DFT results

ordered Mg0.75Hg0.25S0.5Se0.5 (Pmm2) was studied in PBEsol, where its electron effective mass m* equals 0.19 m_e.